First-principles data

HfSn2Se6 (R-3), +1% biaxial strain in the (0001) plane; HSE06+D3; relative change in the (0001) interplanar spacing -0.655 %
alpha-Li3N, biaxial ε_∥ = +1%, (0001) plane; r2SCAN; relative change in the (0001) interplanar spacing -0.088 %
Pt2In (P63/mmc, no. 194), biaxial ε_∥ = +1%, (0001) plane; r2SCAN; relative change in the (0001) interplanar spacing -0.647 %
Hf2V3Rh (R-3m, no. 166), biaxial ε_∥ = -0.5%, (0001) plane; r2SCAN; relative change in the (0001) interplanar spacing 0.500 %
TlGaF6 (R-3, no. 148), biaxial ε_∥ = +1.5%, (0001) plane; HSE06; relative change in the (0001) interplanar spacing -0.877 %
LaHgSbS (R-3m), -3.6% biaxial strain in the (0001) plane; r2SCAN; relative change in the (0001) interplanar spacing 2.680 %
SrLaPt2P2 (P-3m1, no. 164), biaxial ε_∥ = -2%, (0001) plane; r2SCAN; relative change in the (0001) interplanar spacing 1.626 %
Mg4Pt2Ag (R-3m, no. 166), biaxial ε_∥ = -1.6%, (0001) plane; r2SCAN; relative change in the (0001) interplanar spacing 1.612 %
InYAl2N4 (P3m1, no. 156), biaxial ε_∥ = +1.5%, (0001) plane; PBEsol; relative change in the (0001) interplanar spacing -1.323 %
AlBN2 (P3m1, no. 156), biaxial ε_∥ = +0.75%, (0001) plane; PBEsol; relative change in the (0001) interplanar spacing -0.272 %
Pb7S3Se3Te (R3m, no. 160), biaxial ε_∥ = +1%, (0001) plane; r2SCAN; relative change in the (0001) interplanar spacing -1.040 %
In7NAs6 (R3m, no. 160), biaxial ε_∥ = +0.8%, (0001) plane; r2SCAN; relative change in the (0001) interplanar spacing -0.491 %
Hf2Sn3Te10 (P-3m1, no. 164), biaxial ε_∥ = -2%, (0001) plane; r2SCAN+D3(BJ); relative change in the (0001) interplanar spacing 1.296 %
Pt3TeS3Se2 (P3m1), -1% biaxial strain in the (0001) plane; r2SCAN+D3(BJ); relative change in the (0001) interplanar spacing 2.315 %
Ba3SrTaNbO9 (P3m1, no. 156), biaxial ε_∥ = +1%, (0001) plane; HSE06; relative change in the (0001) interplanar spacing -1.217 %
Hf2VS6 (R-3), +3% biaxial strain in the (0001) plane; rev-vdW-DF2; relative change in the (0001) interplanar spacing -1.715 %